We ran r2SCAN on P21/m AuAl(010) under a thin melt-quenched Al2O3 layer (layer of 50 atoms per nm², mean of 2 samples, 160 Å² surface cell, cell with β = 92°) (remark: a learned potential made the layer) and found that its ⟨d(Al–Al)⟩ for adsorbate–substrate bonds is 2.82 Å, its average Al-O bonding distance, added atoms to substrate atoms is 1.83 Å and its average Au-Al bonding distance, added atoms to substrate atoms is 2.60 Å.